compound & symmetry & system & method & remark & result \\
\hline
interstitial H near the interface of amorphous Al2O3 on monolayer WSe2 & - & 4.8 Å into the amorphous Al2O3 from interface 1, bonded to 1 O at charge +1, bonded to 2 Al at charge -1 & TASK & one site in one model; includes a wider rearrangement of the stack; its depth differs with its charge; the same calculation in HSE06 missed its lab check & trap level E$_{t}$(+1/-1) measured from E$_{V}$ of the WSe$_{2}$ monolayer 1.31 eV \\
Mo$_{2}$C & Pbcn, no. 60 & point defect $\mathrm{Cd_{C}}$, rich limits set by the pure elements or spontaneous vacancies, ignoring other compounds & RPBE on r²SCAN geometries & not checked against measurements & dissolution energy of Cd from bulk Cd (Mo-rich) 7.36 eV; dissolution energy of Cd from bulk Cd (C-rich) 7.91 eV \\
pristine titanium (0001) substrate & - & Hf atom (in Cl2Hf; bonded to 2 Cl, and to 5 Ti of the surface) of reacted HfCl4 (split into Cl2Hf (on Ti) and 2 × Cl (on Ti)), coverage 0.84 per nm² & PBEsol ΔSCF on r²SCAN+rVV10 geometries & its lab check passed, but had no case like this; its calibration, in a metal, may not carry over; other products may be lower; less sure for a transition metal in a compound & BE(Hf 4f7/2) relative to the Fermi edge with single-line experimental calibration 14.68 eV \\
CH$_{3}$CH(CH$_{3}$)OH on the Ru(0001) surface at a trimethylenemethane precoverage of 2.9 nm⁻² & - & 1.02 nm² cell, tmm: trimethylenemethane & RPBE//rev-vdW-DF2 & the same calculation in rev-vdW-DF2 missed its lab check on clean surfaces & adsorption energy (negative values indicate binding) 0.10 eV \\
amorphous InGaZnO_x (In/Ga/Zn molar ratio 3/2/1) & - & O atom (bonded to 1 In, 1 Ga and 1 Zn; 3.00 Å from the defect) at interstitial H (charge -1; as H on metal; nearest metals Ga at 1.6 Å, Zn at 1.8 Å, Ga at 2.9 Å, Ga at 3.2 Å and In at 3.4 Å) & HSE06 on r²SCAN geometries & such values missed their lab check; a learned potential made the glass; usually not the lowest form at this charge & ¹⁷O quadrupole coupling constant (C_Q) 5.67 MHz \\
ordered Mg$_{0.5}$Zn$_{0.5}$Se & P$\bar{4}$m2, no. 115 & point defect $\mathrm{Ru_{i}}$, an ordered alloy & DD-RSH-CAM & a lower state may be missing; less sure for a partly filled d or f shell; this method missed its lab check & (+1/+2) defect level above the top of the valence band 1.50 eV; (+1/+2) defect level below the bottom of the conduction band 2.25 eV; (0/+1) defect level above the top of the valence band 2.35 eV; (0/+1) defect level below the bottom of the conduction band 1.40 eV \\
an adatom of Ti on free-standing monolayer MoS2 (2H) under 2% biaxial tension & - & - & HSE06 hybrid DFT & such sites, shapes and spins missed their lab check & total spin moment, charge state +2 2 Bohr magnetons; nearest-neighbor distance of the Ti atom (to S) in the +2 charge state 2.44 Å; out-of-plane height of Ti above the monolayer's outer atomic plane in the +2 charge state 1.54 Å; Bader charge on Ti (q = +2) 1.44 e; total spin moment, charge state +1 3 Bohr magnetons; nearest-neighbor distance of the Ti atom (to S) in the +1 charge state 2.43 Å \\
amorphous Ga2O3 & - & O atom (bonded to 3 Ga; 2.21 Å from the defect) at an O vacancy holding two H (charge +2; as one H on metal and a hydroxyl; the missing O was bonded to 3 Ga; nearest metals Ga at 1.8 Å, Ga at 1.9 Å, Ga at 2.3 Å, Ga at 3.0 Å and Ga at 3.7 Å) & r2SCAN meta-GGA & such values missed their lab check; a learned potential made the glass; the sign means little, as η is near 1 & ¹⁷O quadrupole coupling constant (C_Q) -4.63 MHz; quadrupolar asymmetry parameter η$_{Q}$ 0.94 \\